AlB5P6 (Pm) / rev-vdW-DF2 (remark: doubtful) / electron effective mass 0.31 electron masses
YScAlN3 (P3m1) / GGA-PBEsol (remark: doubtful: the gap is so narrow that the bands may be inverted) / electron effective mass 0.27 electron masses
Li2In2SiGe3O12 (P1) / GGA-PBE / electron effective mass 0.37 electron masses
GePSe3 (P2_1/c) / GLLB-SC / electron effective mass 0.79 electron masses
indium aluminum phosphide (In2Al5P7) (R3m) / GGA-PBEsol / electron effective mass 0.35 electron masses
glaserite-type K1.5Na0.5SeO4 / GGA-PBEsol / electron effective mass 0.55 electron masses
TiSi2O6 (C2), uniaxial strain ∥ [010]: +1.6%, transverse dimensions constant / GGA-PBEsol (remark: doubtful) / electron effective mass 5.05 electron masses
B3 AlP, biaxial ε∥ = -1.6%, (111) plane / GGA-PBEsol / electron effective mass 0.32 electron masses
barium cadmium fluoride (Ba3CdF8) (Pm) / GGA-PBEsol / electron effective mass 0.65 electron masses
SnCsClI2 (Pmmm), under uniaxial strain of -1% in the [010] direction / GGA-PBE / electron effective mass 0.80 electron masses
CdAl2Se2Te2 (P1) / PW91 / electron effective mass 0.20 electron masses
gallium telluride (GaTe), atomically thin sheet / GGA-PBEsol / electron effective mass 0.27 electron masses